First-principles data

1. a-InGaZnO₄ cooled at a rate of 270 × 10¹² K/s, hydroxyl's H at interstitial H (charge +1): DFT-r2SCAN (remark: such values missed their lab check, which had only other elements; a learned potential made the glass; some sites include a lasting rearrangement of the glass) size of the quadrupole coupling C_Q of ²H (mean over the 6 sites where its O is bonded to 1 In, 1 Ga and 1 Zn) 0.235 MHz, size of the quadrupole coupling C_Q of ²H (mean over the 5 sites where its O is bonded to 1 In and 2 Zn) 0.244 MHz
2. the reaction HN(CH3)2* → CH3NHCH2* + H* on Si-terminated MnP-type RhSi(011) (axes b < a < c): harmonic transition-state theory on r2SCAN+rVV10//rev-vdW-DF2 (remark: the same calculation in rev-vdW-DF2 missed its lab check on barriers) log10 of the forward rate constant in s⁻¹ (200 °C) -2.2, log10 of the forward rate constant in s⁻¹ (300 °C) 0.4, log10 of the forward rate constant in s⁻¹ (400 °C) 2.1, log10 of the backward rate constant in s⁻¹ (300 °C, per site at unit coverages) 5.0, log10 of the reaction probability per collision from the gas (300 °C) -1.7
3. the reaction cyclo[C(CCH3)CHCHCHCH]* → cyclo[C(CCH3)CCHCHCH]* + H* on Si-terminated CoSi2(111): rev-vdW-DF2 C-H distance in the transition state (breaking bond) 1.63 Å, magnitude of the transition state's imaginary frequency (rigid slab) 614 cm-1, net Bader charge on the adsorbate in the transition state -1.42 e, zero-point correction to the forward barrier -0.13 eV
4. charge-compensated La/Sc co-doped polar orthorhombic Hf₀.₅Zr₀.₅O₂ (Pca2_1) with La on 3.12% and Sc on 3.12% of cation sites and vacancies on 1.56% of O sites, zero stress, single Hf₁₅Zr₁₅LaScO₆₃ SQS, single domain, axis 1 ∥ long axis, axis 3 ∥ P (fluorite reference): DFT-HSE06 (remark: not checked against measurements) elastic constant C44 89 GPa, elastic constant C55 79 GPa, elastic constant C66 114 GPa
5. amorphous 3:1:2 indium-gallium-zinc oxide, O atom (neighbours Ga at 1.85 Å (which has 4 O), Zn at 2.04 Å (4 O), In at 2.19 Å (6 O)), pristine, quenched model 1: DFT-r2SCAN (remark: not checked against measurements; a learned potential made the glass) initial-state O 1s binding-energy shift (relative to its element's mean in the defect-free film) -0.28 eV
6. GaN (space group P6₃mc, no. 186), Fe substituting for Ga at the I1 intrinsic stacking fault on (0001), in the q = 0 charge state: DFT-r2SCAN (remark: not checked against measurements) segregation energy (on the site nearest the fault plane, negative if bound) 0.002 eV, segregation energy (on the lowest site near the fault, negative if bound) -0.005 eV, change in the fault energy per 1% of sites (estimated for a dilute random solution) 0.0 mJ/m²
7. the gas-phase dissociative electron attachment e⁻ + GeMeEt → GeEt + CH3⁻: ωB97M-V//ωB97X-D3(BJ) (remark: not checked against measurements) thermochemical threshold energy at 0 K 2.68 eV
8. gas-phase reaction GaCl2(NMe2) → GaCl2 + NMe2: a collision-limit estimate on r2SCAN-D4//PBE0-D3(BJ) (remark: not checked against measurements) log10 of an upper bound on the high-pressure rate constant in s⁻¹ (200 °C) -11.5, log10 of an upper bound on the high-pressure rate constant in s⁻¹ (300 °C) -6.1, log10 of an upper bound on the high-pressure rate constant in s⁻¹ (400 °C) -2.3
9. amorphous SiO₂ with 4.1 OH/nm², reaction O-H* + O-W(NtBu)2(NMe2)* → (O)2W(NtBu)2* + HNMe2 (later ligand exchange; following O-H* + W(NtBu)2(NMe2)2 → O-W(NtBu)2(NMe2)* + HNMe2; the grafted W is bonded to one O of the surface), slab model with a 1.45 nm² lateral cell: RPBE//r2SCAN+rVV10 (remark: r2SCAN+rVV10 missed its lab check on barriers; may be largely strain; one patch of a glass that a learned potential made) activation barrier 0.67 eV, reverse barrier (from the adsorbed products) 0.20 eV, overall barrier (largest rise from any state to a later one, desorption included) 0.67 eV
10. volume diffusion of copper in its own lattice: RPBE (remark: the same calculation in r2SCAN missed its lab check) formation energy of the Cu vacancy 1.01 eV, formation energy of the Cu self-interstitial 3.05 eV
11. gas-phase reaction MoCl4 → MoCl3 + Cl: ωB97M(2)//PBE0-D3(BJ) reaction enthalpy at 298 K 331.5 kJ/mol
12. β-Si₃N₄ (space group P6₃/m, no. 176), interstitial Ir atom, charge -1, atom: Ir with 4 N at 2.15 to 2.78 Å and 4 Si at 2.29 to 2.72 Å, part of the defect: PBEsol ΔSCF on r2SCAN geometries (remark: such values missed their lab check, which had only other elements; the frozen core may make Ir's shifts too large) core-level Ir 4f binding-energy shift (relative to interstitial Ir at charge -3) 1.08 eV
13. gaseous BFBr, name: bromofluoroboron: ωB97M-V without VV10//ωB97X-D3(BJ) dipole moment 0.11 D
14. amorphous Ta₂O₅ with 4.7 OH/nm², reaction O-H* + Ru(EtCp)(dmpd) → O-Ru(EtCp)* + Hdmpd (Ru(EtCp)(dmpd) = (2,4-dimethylpentadienyl)(ethylcyclopentadienyl)ruthenium), 1.27 nm² of surface per supercell: rev-vdW-DF2//r2SCAN+rVV10 (remark: r2SCAN+rVV10 missed its lab check on barriers; a lower path may exist; one patch of a glass that a learned potential made; the saddle may be that of another motion; the slab has a lower form) activation barrier (from the adsorbed state) 0.71 eV, transition-state energy (relative to the separated reactants) -0.51 eV
15. splitting of adsorbed H₂O into adsorbed OH and one hydrogen adatom on the silicon-terminated (101̄1) plane of hexagonal MoSi₂: RPBE//rev-vdW-DF2 (remark: not checked against measurements) reaction energy (each species adsorbed separately) -0.98 eV
16. Ru (space group P6₃/mmc, no. 194), Y_Ru at the (0001) I2 stacking fault: RPBE on r2SCAN geometries (remark: not checked against measurements; the reference site may not be converged) segregation energy (on the site nearest the fault plane, negative if bound) -0.934 eV
17. perovskite cell of 8 SrTiO₃ units with co-substitution of 1 Sr by La and 1 Ti by Al, single stress-free SQS cell, P1, axes a_pc ≤ b_pc ≤ c_pc: DFT (LDA) (remark: the same calculation in PBEsol on the r2SCAN+rVV10 structure missed its lab check) optical permittivity along a 5.94, optical permittivity along b 5.99, optical permittivity along c 6.02
18. C54-TiSi₂, Ga-for-Si substitution: DFT-r2SCAN (remark: not checked against measurements) relaxation volume 3.6 Å³, slope of the formation energy with tensile biaxial strain in the (001) plane -48 meV/%, slope of the formation energy with tensile strain under uniaxial stress along [100] -23 meV/%
19. polar orthorhombic (Pca21) ZrO₂ with Cr on 18.8% of the cation sites and compensating vacancies on 4.69% of the O sites, stress-free, Zr₂₆Cr₆O₆₁ SQS supercell, one configuration: r2SCAN+rVV10 (remark: not checked against measurements; the polar phase is strongly distorted) Hill bulk modulus 180 GPa, Hill shear modulus 78 GPa
20. beta-Ga2O3 (space group C2/m), Ni on Ga's site, octahedral Ga site, charge -1, 2 unpaired electrons: DFT-PBEsol on-site force constant of Ni (softest direction) 10.7 eV/Å², on-site force constant of Ni (intermediate direction) 14.9 eV/Å², on-site force constant of Ni (stiffest direction) 15.6 eV/Å²
21. adlayer of Cp on Sc/Si-terminated ScSi(010) (axes c < a < b), slab area 1.6 × 10⁻¹⁴ cm² per cell: r2SCAN+rVV10//rev-vdW-DF2 (remark: not checked against measurements; a forced packing, past saturation; lies above a mixture of thinner and denser layers in rev-vdW-DF2) mean formation energy per adsorbate (5.0 per nm², against CH4(g) and H2(g)) 5.70 eV
22. dissociative electron capture by gaseous WOBr₄ to give WBr₄⁻ and atomic oxygen: CCSD(T)//ωB97X-D3(BJ) (remark: not checked against measurements; a large triples correction) thermochemical threshold energy at 0 K 3.58 eV
23. polar o-Hf₀.₅Zr₀.₅O₂ co-doped on the cation sublattice with Al (6.25%) and Ta (6.25%), fully relaxed, one Hf₁₄Zr₁₄Al₂Ta₂O₆₄ SQS, uniform switching through the tetragonal P4_2/nmc structure: DFT (LDA) (remark: the same calculation in r2SCAN+rVV10 missed its lab check; the tetragonal structure is distorted; real films switch at far lower fields) intrinsic coercive field from the path's steepest slope (forward) 12.0 MV/cm, intrinsic coercive field from the path's steepest slope (backward) 13.9 MV/cm
24. monoclinic HfO₂, Hg-for-Hf substitution, M_tot = 0 μ_B at q = 0, M_tot = 1 μ_B at q = -1: DFT-r2SCAN (remark: this method missed its lab check) transition level above valence band (0/-1) 0.20 eV, transition level below conduction band (0/-1) 4.39 eV
25. AlN, layered hexagonal, buckling suppressed by constraint, cation-site dopants Mg (25%) and Mo (8.33%), stress-free, Al₃₂Mg₁₂Mo₄N₄₈ SQS supercell, one configuration: r2SCAN+rVV10 effective coordination number of N 4.4, mean bond length of N 1.972 Å
26. Si(100)-(2×1), with one H on each dimer atom, reaction Si-H* + AlMe2Cl → Si-AlMeCl* + CH4 (ligand exchange on a hydrogen-ended surface), 1.18 nm² cell: r2SCAN+rVV10 (remark: its k-points omit Γ, so the gap may be too wide) highest occupied level of the slab (before the step, relative to vacuum) -5.25 eV, lowest unoccupied level of the slab (before the step, relative to vacuum) -3.56 eV, highest occupied level of the slab (after the step, with any gaseous product gone, relative to vacuum) -5.19 eV
27. reaction RhCl(CO)₂* + Si* → Rh(CO)₂* + SiCl* on Rh(111) precovered with 9.9 Si per nm², slab area 1.01 × 10⁻¹⁴ cm² per cell: r2SCAN+rVV10//rev-vdW-DF2 (remark: the same calculation in rev-vdW-DF2 missed its lab check on clean surfaces' barriers; a pose with a barely broken bond is lower; an adsorbed state may be short-lived; it may split as it lands; the surface itself rearranges; the path may rise further; only an estimate, as no saddle converged; the slab's lower magnetic state isn't used) activation barrier from the separately adsorbed reactants 0.26 eV
28. gaseous tin tetraiodide (SnI4), Sn atom (bonded to 4 I), isolated-molecule calculation: PBEsol ΔSCF on r2SCAN+rVV10 geometries (remark: its calibration, in a metal, may not carry over) core-level Sn 3d5/2 binding energy (from the vacuum level, calibrated to one measured line) 493.64 eV
29. gas-phase ion-pair formation e⁻ + AlMe(NH2)2 → Al(NH2)2⁺ + CH3⁻ + e⁻: CCSD(T)//ωB97X-D3(BJ) (remark: not checked against measurements) thermochemical threshold energy at 0 K 10.23 eV
30. bond scission of adsorbed AlH₃Cl that gives AlH₂Cl* and H* on tungsten (110): rev-vdW-DF2 (remark: this method puts whole depositions too far uphill) reaction energy (each species adsorbed separately) -0.22 eV
31. the gas-phase reaction BH3(AsH3) → BH3 + AsH3: a collision-limit estimate on CCSD(T)//PBE0-D3(BJ) (remark: not checked against measurements) log10 of an upper bound on the high-pressure rate constant in s⁻¹ (200 °C) 10.5, log10 of an upper bound on the high-pressure rate constant in s⁻¹ (300 °C) 11.6, log10 of an upper bound on the high-pressure rate constant in s⁻¹ (400 °C) 12.4
32. scission of surface-bound C₂H₅ into surface-bound CH₃ and CH₂ on Pt(111): rev-vdW-DF2 (remark: this method missed its lab check) activation barrier from the adsorbed reactant 1.62 eV